Calculated properties

gas-phase fragmentation of the HfFCl₂⁻ anion to Cl⁻ and neutral HfFCl / ωB97M-V//ωB97X-D3(BJ) (remark: not checked against measurements) / energy of dissociation at 0 K 2.84 eV
gas-phase dissociation Rh(C5Me5)(CO)2⁺ → Rh(CO)2 + C5Me5⁺ / ωB97M-V//ωB97X-D3(BJ) (remark: not checked against measurements) / energy of dissociation at 0 K 3.98 eV
gas-phase dissociation ZrCl2(NMe2)⁻ → ZrCl(NMe2) + Cl⁻ / ωB97M-V//ωB97X-D3(BJ) (remark: not checked against measurements; a ground state's spin is unsure) / energy of dissociation at 0 K 2.73 eV
gas-phase fragmentation of the Mo(C₄H₆)(CO)₂⁻ anion to Mo(C₄H₆)(CO)⁻ and neutral CO, ligand: butadiene / ωB97M-V//ωB97X-D3(BJ) (remark: not checked against measurements; a ground state's spin is unsure) / energy of dissociation at 0 K 2.35 eV
gas-phase fragmentation of the Rh(O₂CH)₃⁻ anion to Rh(O₂CH)₂⁻ and neutral O₂CH / ωB97M-V//ωB97X-D3(BJ) (remark: not checked against measurements) / energy of dissociation at 0 K 3.50 eV
gas-phase fragmentation of the GeF(NH₂)₂⁻ anion to F⁻ and neutral Ge(NH₂)₂ / ωB97M-V//ωB97X-D3(BJ) (remark: not checked against measurements) / energy of dissociation at 0 K 2.07 eV
dissociation of gaseous GeOCl⁺ into GeO and Cl⁺ / ωB97M-V//ωB97X-D3(BJ) (remark: not checked against measurements) / energy of dissociation at 0 K 4.85 eV
the gas-phase dissociation Mo(iPrCp)⁻ → Mo + iPrCp⁻ / ωB97M-V//ωB97X-D3(BJ) (remark: not checked against measurements) / energy of dissociation at 0 K 1.54 eV